Simulation summary

At the r²SCAN level, antimony incorporated on the selenium sublattice in Au3VSe4 (P-43m) (1-in-16 replacement) shows a substitutional energy of 0.80 eV.

At the mBEEF level, Fe7GaAl4(10-10) surface (P-3m1) (film thickness 7.0 Å) (remark: doubtful: it includes the strain energy of another functional's geometry) shows a surface energy of 2.12 J m⁻².

At the BEEF-vdW level, P substituting for Sb in a sheet of SbBO3 (1 in 6) (remark: doubtful) shows an electron affinity of 2.70 eV.

According to HSE06, a thin film exposing the (001) face of Nb2Ru (roughly 10 Å in thickness, outermost Nb sites occupied by Ta) has a density of states within about 0.2 eV of the Fermi energy of 1.111 states/eV per atom.

According to M06-HF, NaLi2TeF (P4/mmm) has a theoretical band-gap energy of 8.65 eV.

At the PET-OMat-S (machine-learned potential) level, Au12Ge(001) surface (Im-3) (film thickness 11.5 Å) shows a surface energy of 0.70 J m⁻².

According to LDA, a thin film exposing the (10-11) face of AgCu2Sn4 (roughly 7 angstroms thick, using the ordered phase's crystallographic axes) has a density of states within about 0.2 eV of the Fermi energy of 0.392 states/eV per atom.

According to BEEF-vdW, bromine incorporated on the arsenic sublattice in GaAs (1-in-27 replacement) (remark: doubtful: it includes the strain energy of another functional's geometry) has a substitutional energy of 0.77 eV.

According to r²SCAN, YNp3Sb4 (Pm-3m) has a formation energy of -1.08 eV atom⁻¹.

According to r2SCAN+SOC, thallium incorporated on the mercury sublattice in wurtzite-stannite Cu2HgSiSe4 (1-in-4 replacement) (remark: doubtful: it includes the strain energy of another functional's geometry) has a substitutional energy of 0.41 eV.

According to r²SCAN, BaPd2Ge(11-20) surface (P63/mmc) (film thickness 6.6 Å) has a density of states within about 0.2 eV of the Fermi energy of 0.640 states/eV per atom.

At the GGA-PBEsol level, TiPt2Cu (I4/mmm) shows a density of states within about 0.2 eV of the Fermi energy of 0.430 states/eV per atom and a mean Fermi speed of 5.002 10⁵ m/s.

According to r²SCAN, a neutral O interstitial in La5Ru2Sn (Fmmm) (32-atom cell) has a density of states within about 0.4 eV of the Fermi energy of 0.749 states/eV per atom.

At the TM level, the (100) surface of RbMgSb (P4/nmm) (21.8 Å film) shows an electron affinity of 2.39 eV.

According to r2SCAN+SOC, the (100) surface of CaRuCuSi2 (I-4m2) (8.0 Å film) has a density of states within about 0.2 eV of the Fermi energy of 0.566 states/eV per atom.

According to AM05, CdZn7S6Se2 (P1) has a theoretical largest eigenvalue gap in the neighborhood of the Fermi level of 1.814 eV and a theoretical energy gap between occupied and unoccupied states of 1.814 eV.